DFT results

* Al(EtCp)I2 adsorbed on Al-terminated Ni2Al3(10-11): detailed balance with unit sticking on RPBE//rev-vdW-DF2 (remark: the same calculation in rev-vdW-DF2 missed its lab check on binding energies; an adsorbate's ring lies on the surface, and has nearly left its metal; some starts fell apart, so it may be short-lived) log10 of the desorption rate constant in s⁻¹ at 200 °C 5.3, log10 of the desorption rate constant in s⁻¹ at 300 °C 7.6, log10 of the desorption rate constant in s⁻¹ at 400 °C 9.1
* Zr(CH3)2Cp2 adsorbed on Al-terminated D023-ZrAl3(110): detailed balance with unit sticking on optB88-vdW//rev-vdW-DF2 (remark: the same calculation in rev-vdW-DF2 missed its lab check on binding energies) log10 of the desorption rate constant in s⁻¹ at 200 °C 10.1, log10 of the desorption rate constant in s⁻¹ at 300 °C 11.5, log10 of the desorption rate constant in s⁻¹ at 400 °C 12.4
* Al(hfac)(CH3)2 adsorbed on Al/Cu-terminated θ-CuAl2(101), hfac: hexafluoroacetylacetonate: detailed balance with unit sticking on optB88-vdW//rev-vdW-DF2 (remark: the same calculation in rev-vdW-DF2 missed its lab check on binding energies; some starts fell apart, so it may be short-lived) log10 of the desorption rate constant in s⁻¹ at 200 °C -0.6, log10 of the desorption rate constant in s⁻¹ at 300 °C 3.0, log10 of the desorption rate constant in s⁻¹ at 400 °C 5.5
* Al(CH$_{3}$)$_{2}$Cl on η2-CuAl(001) with mixed Al/Cu termination (cell axes ordered b < c < a): detailed balance with unit sticking on rev-vdW-DF2 (remark: this method missed its lab check on binding energies) log10 of the desorption rate constant in s⁻¹ at 200 °C 1.6, log10 of the desorption rate constant in s⁻¹ at 300 °C 4.4, log10 of the desorption rate constant in s⁻¹ at 400 °C 6.4
* AlCpCl2 adsorbed on Al-terminated NiAl(100): detailed balance with unit sticking on r2SCAN+rVV10//rev-vdW-DF2 (remark: the same calculation in rev-vdW-DF2 missed its lab check on binding energies; an adsorbate's ring lies on the surface, and has nearly left its metal; some starts fell apart, so it may be short-lived) log10 of the desorption rate constant in s⁻¹ at 200 °C -15.4, log10 of the desorption rate constant in s⁻¹ at 300 °C -9.4, log10 of the desorption rate constant in s⁻¹ at 400 °C -5.2